rhombohedral Cs3BiTe3 (cesium bismuth telluride) [R3m] | MACE-MPA-0+D3(BJ) (machine-learned potential) | volume: 48.2 Å³ per atom
plumboselite (Pb3SeO5), atomically thin sheet, 2 layers thick | rVV10 | cleavage energy: 0.72 J/m²